DFT results

With PBEsol on rescaled r²SCAN geometries, we obtain for a pair of substitutional manganese (replacing molybdenum) and interstitial oxygen atoms in molybdenum (Im-3m) (supercell with 108 lattice sites) (remark: not checked against measurements; the functionals find different magnetic states) a binding energy (of the most stable configuration found, positive if they attract) of 0.946 eV.

Calculations on a pair of substitutional arsenic (replacing silicon) and interstitial hydrogen atoms in nickel monosilicide (Pnma) (MnP prototype, 96-site supercell, pair distance 2.61 Å, 2 common host neighbours, H coordinated by 3 Ni and 2 Si) with PBEsol on rescaled r²SCAN geometries (remark: not checked against measurements) yield a binding energy (positive if they attract) of -0.049 eV.

Calculations on a pair of substitutional Co and Mn atoms on the Cu sublattice of copper (Fm-3m) (108-site supercell, 3.57 Å apart on lattice sites 3.57 Å apart, 4 shared host neighbours, parallel moments) with PBEsol on rescaled r²SCAN geometries (remark: the same calculation in r2SCAN missed its lab check on indium's pairs in Cu and Ag) yield a binding energy (positive if they attract) of 0.033 eV.

Calculations on the complex of an interstitial C atom and a substitutional P_Ru defect in ruthenium (P6_3/mmc) (96-site supercell, pair separation 4.55 Å, 1 common host neighbor, C coordinated by 6 Ru) with RPBE on rescaled r²SCAN geometries (remark: not checked against measurements; the interaction reaches far, so further shells and periodic images may matter) yield a binding energy (positive if they attract) of 0.152 eV.

Calculations on the Cu-O pair (Cu on Ru's site and interstitial O) in RuAl (Pm-3m) (CsCl type structure, 108-site supercell, 2.31 Å apart, sharing no host neighbours, O beside 2 Al and 1 Ru) with RPBE on rescaled r²SCAN geometries (remark: not checked against measurements; the interaction reaches far, so further shells and periodic images may matter) yield a binding energy (positive if they attract) of 0.135 eV.